Computed values

Formula; Space group; Case; Theory; Remark; ⁷³Ge principal hyperfine coupling constant of smallest magnitude [MHz]; ⁷³Ge principal hyperfine coupling constant of intermediate magnitude [MHz]; ⁷³Ge principal hyperfine coupling constant (largest in magnitude) [MHz]
zinc-blende SiGe; F-43m; vacancy of Ge next to a vacancy of Si, an ordered alloy, charge +1, spin 1/2, about Cs symmetry, nucleus: Ge with 3 Si at 2.38 to 2.40 Å, 6.11 Å from the atom with the most spin; HSE06; the isotropic part lacks core polarization; -42.3; -42.3; -70.6